Calculated properties

We ran HSE06 on Mg incorporated on the Si sublattice in α-quartz SiO2 (P3_221) (charge -1, spin 1/2, about C1 symmetry, nucleus: Si with 4 O at 1.60 to 1.65 Å, 1.65 Å from the atom with the most spin) (remark: HSE06, which gave the structure, may spread the hole too far; the isotropic part lacks core polarization) and found that its isotropic part of the ²⁹Si hyperfine tensor is 34.6 MHz and its ²⁹Si anisotropic hyperfine parameter b (with A∥ = a + 2b) is -1.09 MHz. When an O atom (bonded to 2 Ga; to 1 In, 1 Ga and 1 Zn without the defect; 2.74 Å from the defect) at an O vacancy (charge +2; the missing O was bonded to 1 In and 2 Ga; nearest metals In at 2.1 Å, Ga at 2.6 Å, Ga at 2.7 Å, Ga at 2.8 Å and Zn at 3.0 Å) in amorphous InGaZnO4 is calculated with LAK on r2SCAN geometries (remark: such values missed their lab check; a learned potential made the glass; includes a lasting rearrangement of the glass), the C_Q (e²qQ/h) of ¹⁷O is -5.78 MHz. When a freestanding (010)-oriented HfO2 thin film 6 cation layers thick, cut from the ferroelectric orthorhombic Pca2_1 phase (polar axis c, with 1 × (O replaced by 2 F) on each face per 26 Å² cell) is calculated with HSE06 on r2SCAN+rVV10 geometries (remark: not checked against measurements; the k-mesh can miss a band edge), the VBM depth below the mean vacuum level of the two faces is 9.86 eV, the electron affinity χ (two-surface average) is 3.80 eV and the calculated energy band gap (counting any surface states) is 6.1 eV. We ran HSE06 on the Si–vacancy complex (Si_N–V_N) in β-Si3N4 (charge +1, spin 1/2, on the N site with 3 Si at a mean 1.73 Å and the N site with 3 Si at a mean 1.74 Å, about C1 symmetry, nucleus: Si with 3 N at 1.73 Å, with the most spin) (remark: the isotropic part lacks core polarization) and found that its isotropic part of the ²⁹Si hyperfine tensor is -437 MHz and its ²⁹Si anisotropic hyperfine parameter b (with A∥ = a + 2b) is -34.7 MHz. When a F interstitial defect in Ru (P6_3/mmc) (under 1 bar of F2, if no compound forms) is calculated with PBEsol on rescaled r2SCAN geometries (remark: not checked against measurements), the base-10 logarithm of the solid solubility of fluorine at 100 °C in atoms per matrix atom is -53.7, the base-10 logarithm of the solid solubility of fluorine at 400 °C in atoms per matrix atom is -31.8 and the base-10 logarithm of the solid solubility of fluorine at 800 °C in atoms per matrix atom is -21.6.